Computed values

formula; case; theory; remark; E_seg vs. substitutional solute in bulk NiSi2 (E_seg < 0: segregation favored) [eV]
NiSi2 (fluorite, C1), Σ11 (113)[1-10] symmetric tilt GB, Al on Ni site; Ni-site substitution at the site of greatest compression, GB area per solute 0.72 nm²; DFT (r2SCAN); "not checked against measurements; the solute relaxes over 1 Å off that site"; 0.67